At the r2SCAN+U level, As16Ba7CuFe8O44 (Pm) (remark: the magnetic order is undecided) shows a highest magnetic moment on any atom of 3.73 μ_B, a volume magnetization μ0M of 0.01 T and a magnetic energy difference ΔE = E_other − EFM (lowest-energy other order) of -157 meV per magnetic atom.
According to r²SCAN, B4Mn (Pnnm) has a highest magnetic moment on any atom of 0.74 μ_B, a volume magnetization μ0M of 0.00 T, an unsigned degree of spin polarisation at EF of 0.00 % and a magnetic energy difference ΔE = E_other − EFM (lowest-energy other order) of -15 meV per magnetic atom.
According to HSE06, Cu16LiO32Y7 (P1) (remark: the magnetic order is undecided) has a highest magnetic moment on any atom of 0.71 μ_B, a volume magnetization μ0M of 0.04 T and a magnetic energy difference ΔE = E_other − EFM (lowest-energy other order) of -1 meV per magnetic atom.
According to vdW-DF-cx, Cs2GeLa2Te2 (R-3m) has a highest magnetic moment on any atom of 0.01 μ_B, a volume magnetization μ0M of 0.01 T and an unsigned degree of spin polarisation at EF of 18 %.
At the r²SCAN level, As17Co2Zr16 (P-3m1) (remark: the magnetic order is undecided) shows a highest magnetic moment on any atom of 0.74 μ_B, a volume magnetization μ0M of 0.03 T, an unsigned degree of spin polarisation at EF of 2 % and a magnetic energy difference ΔE = E_other − EFM (lowest-energy other order) of 0.0 meV per magnetic atom.
At the r²SCAN level, CuEuGe24P5Si32Sn (P1) (remark: the magnetic order is undecided) shows a highest magnetic moment on any atom of 6.64 μ_B, a volume magnetization μ0M of 0.06 T and a magnetic energy difference ΔE = E_other − EFM (lowest-energy other order) of -1 meV per magnetic atom.
According to r²SCAN, Bi4C6Cs2Ta2Zr7 (R-3) (remark: the magnetic order is undecided) has a highest magnetic moment on any atom of 0.04 μ_B, a volume magnetization μ0M of 0.02 T and an unsigned degree of spin polarisation at EF of 3 %.
According to r²SCAN, Co2Ge (I4/mmm) has a highest magnetic moment on any atom of 1.58 μ_B, a volume magnetization μ0M of 0.98 T, an unsigned degree of spin polarisation at EF of 55 % and a magnetic energy difference ΔE = E_other − EFM (lowest-energy other order) of 50.6 meV per magnetic atom.